Computed values

YF3(010)/cubic HfO2(110) interface by r2SCAN+rVV10 with HSE06 band edges → valence band offset of YF3 with respect to HfO2 -3.63 eV, conduction band offset of YF3 with respect to HfO2 1.26 eV
Bi(0001) on Li2O(110) (antifluorite structure) by r2SCAN+rVV10 with HSE06 band edges → Φ_Bn 4.08 eV